Simulation summary

[r2SCAN] AuS2Cl [No. 20], -0.5% [100] uniaxial strain: hole conductivity effective mass (directional harmonic mean) = 1.504 m_e
[r2SCAN] Lu3O4Br [No. 123]: calculated smallest direct gap = 1.962 eV
[HSE06] Pt8SbP2 [No. 12]: cell volume per atom = 16 A^3/atom
[rVV10] HfSnS2Se2 [C2/m] (remark: without LO-TO splitting): highest phonon wavenumber at q = 0 (without LO–TO splitting) = 283 cm-1